* Cu7V6O19 (space group P-1): r2SCAN+U calculated band gap 1.03 eV
* Nb₂TeO₈ (space group C2/m): HSE06 calculated band gap 3.90 eV